Crystal; Symmetry; Theory; avg. distance from K to its 13 NNs [Å]; avg. distance from Cs to its 13 NNs [Å]
Cs3KLi2Sb2; Pm; hybrid DFT (HSE06); 4.124; 4.115